First-principles data

formula & space group & theory & formation energy from the elements [eV atom⁻¹] \\
\hline
MoCdInF6 & P312, trigonal & mBEEF & -2.3 \\